DFT results

With DFT-PBE, we obtain for ordered In0.75Al0.25P0.5As0.5 (Pmm2) (-3% biaxial strain parallel to (001)) a volume of 25.6 Å³/atom.
With WC, we obtain for MnPt2Ni9 (P4/mmm) a net magnetic moment of 0.81 μB/atom.